Compound & System & Theory & Remark & Integrated IR absorption intensity per cell, polarised along the surface normal [km/mol] \\
\hline
α-cristobalite SiO2(101) with 4.9 single silanols per nm² & band of the twist of SiH2 bonded to Cl and O (one mode per cell) at the reacting site after the step O-SiMe3* + SiH2Cl2 → O-SiH2Cl* + SiMe3Cl (earlier: SiMe3(NMe2) binds at O-H and loses NMe2 as HNMe2), 1.6 nm² cell & r²SCAN+rVV10 & not checked against measurements; the product may have lower forms & 1.4 \\